First-principles data

When Ba2Pd4AuSn3 (space group P-4m2, No. 115) is calculated with r2SCAN, the interband ε2 (0.5 eV) is 63, the interband ε2 (0.75 eV) is 53, the interband ε2 (1 eV) is 25, the interband ε2 (1.25 eV) is 20, the interband ε2 (1.5 eV) is 14 and the interband ε2 (2 eV) is 9.2.